Within optB88-vdW, monoclinic Zn7Ir3 (110) (C2/m) (film 14.7 angstroms in thickness) is found to have a density of states within about 0.2 eV of the Fermi level of 0.326 states/eV per atom.